Simulation summary

formula; system; method; remark; result
dissociation of adsorbed SiF₂CH₃ into adsorbed CH₃ and SiF₂ on Si-terminated hexagonal MoSi₂(101̄1); -; harmonic transition-state theory on optB88-vdW//rev-vdW-DF2; the same calculation in rev-vdW-DF2 missed its lab check on barriers; "log10 k_f(200 °C) in s⁻¹ 6.0; log10 k_f(300 °C) in s⁻¹ 7.0; log10 k_f(400 °C) in s⁻¹ 7.7; log10 of the reverse reaction rate per site in s⁻¹ at unit coverages and 300 °C 4.4"
surface reaction Ru(cyclo[CCHCHCHCHCH])_ads → Ru_ads + cyclo[CCHCHCHCHCH]_ads on Ru(101̄1); -; harmonic transition-state theory on r2SCAN+rVV10//rev-vdW-DF2; the same calculation in rev-vdW-DF2 missed its lab check on barriers; "log10 k_f(200 °C) in s⁻¹ 7.7; log10 k_f(300 °C) in s⁻¹ 8.7; log10 k_f(400 °C) in s⁻¹ 9.4; log10 of the reverse reaction rate per site in s⁻¹ at unit coverages and 300 °C 7.0"
reaction EtCpH* → (EtCp)* + H* on Al-terminated RuAl(100); EtCpH: 1-ethylcyclopentadiene; harmonic transition-state theory on optB88-vdW//rev-vdW-DF2; the same calculation in rev-vdW-DF2 missed its lab check on barriers; "log10 k_f(200 °C) in s⁻¹ 8.2; log10 k_f(300 °C) in s⁻¹ 9.2; log10 k_f(400 °C) in s⁻¹ 9.8; log10 of the reverse reaction rate per site in s⁻¹ at unit coverages and 300 °C 6.2; log10 of the reactive uptake coefficient per gas-surface collision at T = 300 °C 0.0"
reaction Al(CH₃)₃* + CuCl* → Al(CH₃)₃Cl* + Cu* on the Al-terminated θ-CuAl₂(001) surface; -; harmonic transition-state theory on RPBE//rev-vdW-DF2; -; "log10 of the forward reaction rate per site in s⁻¹ at unit coverages and 200 °C 7.7; log10 of the forward reaction rate per site in s⁻¹ at unit coverages and 300 °C 8.5; log10 of the forward reaction rate per site in s⁻¹ at unit coverages and 400 °C 9.0"